Calculated properties

Formula & Space group & System & Theory & Remark & Surface formation energy [J/m^2] \\
\hline
ordered Sr$_{0.5}$Ca$_{0.5}$TiO$_3$(100) surface & I$\bar{4}$2m, no. 121 & film 8.1 angstroms in thickness & BEEF-vdW & doubtful: it includes the strain energy of another functional's geometry & 0.97 \\
AgPdZrMg(110) surface & F$\bar{4}$3m, no. 216 & film 4.6 angstroms in thickness & HSE06 & doubtful: it includes the strain energy of another functional's geometry & 1.24 \\
NbRbFr$_2$Te$_4$(100) surface & I$\bar{4}$2m, no. 121 & film 18.4 angstroms in thickness & PBEsol & doubtful: the cells may differ in a second way, such as a distortion that only some of them made, so their differences needn't come from the stated change & 0.10 \\
VYbO$_3$(001) surface & Pnma, no. 62 & film 5.2 angstroms in thickness & PET-OMat-S (machine-learned potential) & - & 1.56 \\
GaInAuCa(110) surface & Cmc2$_1$, no. 36 & film 8.3 angstroms in thickness & MS1 & doubtful: it includes the strain energy of another functional's geometry & 0.97 \\
Rh5Ge2Si & Pbam & (100) surface, 10.7 Å film & PBEsol & - & 1.87 \\
HgZn2Te3 & P3m1 & (11-20) surface, 4.4 Å film & PBEsol & - & 0.22 \\
Ga$_4$Ti$_2$La(100) surface & I4/mmm, no. 139 & film 13.7 angstroms in thickness & r2SCAN & - & 1.43 \\
Tl$_2$MgCl$_4$(010) surface & C2/m, no. 12 & film 9.5 angstroms in thickness & PET-MAD-S 1.6 (machine-learned potential) & - & 0.23 \\
NaCeSe2 & R-3m & (11-20) surface, 12.7 Å film & HSE06 & doubtful: it includes the strain energy of another functional's geometry & 0.72 \\
AgIrZrSc(110) surface & F$\bar{4}$3m, no. 216 & film 7.0 angstroms in thickness & PBEsol & - & 1.44 \\
SbTeSe(100) surface & C2/m, no. 12 & film 6.3 angstroms in thickness & HSE06 & doubtful: it includes the strain energy of another functional's geometry & 0.20 \\
Al$_2$MnCr(110) surface & P4mm, no. 99 & film 8.2 angstroms in thickness & PET-OMat-S (machine-learned potential) & - & 1.79 \\
CoRu$_2$(11$\bar{2}$0) surface & P$\bar{6}$m2, no. 187 & film 6.6 angstroms in thickness & HSEsol & doubtful: it includes the strain energy of another functional's geometry & 2.85 \\
NiIr(001) surface & I4$_1$/amd, no. 141 & film 7.5 angstroms in thickness & LDA & doubtful: it includes the strain energy of another functional's geometry & 3.87 \\
AlSiP$_3$(001) surface & Pnma, no. 62 & film 9.1 angstroms in thickness & PET-OMAD-S (machine-learned potential) & - & 0.77 \\
ScGeSe(100) surface & P4/nmm, no. 129 & film 5.5 angstroms in thickness & N12 & doubtful: it includes the strain energy of another functional's geometry & 1.14 \\
Rh$_2$Ir$_7$(10$\bar{1}$0) surface & P$\bar{3}$1m, no. 162 & film 8.1 angstroms in thickness & r²SCAN+SOC & - & 2.93 \\
Ti2TaAl3 & Cmmm & (010) surface, 17.8 Å film & LDA & doubtful: it includes the strain energy of another functional's geometry & 1.84 \\
RuW$_5$Ta$_6$(001) surface & Immm, no. 71 & film 20.3 angstroms in thickness & AM05 & doubtful: it includes the strain energy of another functional's geometry & 3.49 \\
BiSn$_2$Ag(001) surface & Cmcm, no. 63 & film 12.8 angstroms in thickness & GAM & doubtful: it includes the strain energy of another functional's geometry & 0.52 \\
In$_2$Co(100) surface & Fddd, no. 70 & film 7.7 angstroms in thickness & HSE06 & doubtful: it includes the strain energy of another functional's geometry & -0.09 \\
Mg4In3 & P63/m & (0001) surface, 10.6 Å film & LDA & doubtful: it includes the strain energy of another functional's geometry & 0.56 \\
Nb3WMo2 & Cmmm & (100) surface, 9.0 Å film & r2SCAN & doubtful: the cells may differ in a second way, such as a distortion that only some of them made, so their differences needn't come from the stated change & 2.74 \\